DFT results

Fe60Ni12B28 metallic glass (at.%) was studied in DFT (r2SCAN) (remark: a learned potential made the glass), where its harmonic heat capacity at 100 K equals 0.228 J/(g K), its harmonic heat capacity at 150 K equals 0.334 J/(g K), its harmonic heat capacity at 200 K equals 0.401 J/(g K), its harmonic heat capacity at 250 K equals 0.446 J/(g K), its harmonic heat capacity at 300 K equals 0.476 J/(g K) and its harmonic heat capacity at 400 K equals 0.512 J/(g K).
Within r2SCAN+rVV10, amorphous C75B20Si5 at 2.945 g/cm³ (remark: a learned potential made the glass) is found to have a harmonic heat capacity at 100 K of 0.0938 J/(g K), a harmonic heat capacity at 150 K of 0.236 J/(g K), a harmonic heat capacity at 200 K of 0.409 J/(g K), a harmonic heat capacity at 250 K of 0.590 J/(g K), a harmonic heat capacity at 300 K of 0.763 J/(g K) and a harmonic heat capacity at 400 K of 1.06 J/(g K).
a-SnO2–In2O3 (86.4 mol% SnO2, 13.6 mol% In2O3) was studied in r2SCAN+rVV10 (remark: a learned potential made the glass), where its harmonic heat capacity at 500 K equals 0.435 J/(g K) and its harmonic heat capacity at 600 K equals 0.449 J/(g K).
Within r2SCAN+rVV10, a-Ge30As6Te64 (at.%) (remark: a learned potential made the glass) is found to have a harmonic heat capacity at 500 K of 0.228 J/(g K) and a harmonic heat capacity at 600 K of 0.229 J/(g K).
Within r2SCAN+rVV10, a-(ZnO)0.876(Ga2O3)0.124 (remark: a learned potential made the glass) is found to have a harmonic heat capacity at 100 K of 0.237 J/(g K), a harmonic heat capacity at 150 K of 0.332 J/(g K), a harmonic heat capacity at 200 K of 0.404 J/(g K), a harmonic heat capacity at 250 K of 0.457 J/(g K), a harmonic heat capacity at 300 K of 0.495 J/(g K) and a harmonic heat capacity at 400 K of 0.543 J/(g K).
amorphous Al58Si28Ca14 oxide was studied in r2SCAN+rVV10 (remark: a learned potential made the glass), where its harmonic heat capacity at 500 K equals 0.973 J/(g K) and its harmonic heat capacity at 600 K equals 1.03 J/(g K).
Within r2SCAN+rVV10, a-Te80Sb20 (remark: a learned potential made the glass) is found to have a harmonic heat capacity at 500 K of 0.196 J/(g K) and a harmonic heat capacity at 600 K of 0.196 J/(g K).
amorphous Fe58B35W7 was studied in DFT (r2SCAN) (remark: a learned potential made the glass), where its harmonic heat capacity at 100 K equals 0.193 J/(g K), its harmonic heat capacity at 150 K equals 0.283 J/(g K), its harmonic heat capacity at 200 K equals 0.343 J/(g K), its harmonic heat capacity at 250 K equals 0.384 J/(g K), its harmonic heat capacity at 300 K equals 0.412 J/(g K) and its harmonic heat capacity at 400 K equals 0.447 J/(g K).